VRh₃Na₄S₈ (R3̄m)
functional: r2SCAN meta-GGA
splitting between the top valence band and the next same-spin band: 0.00 eV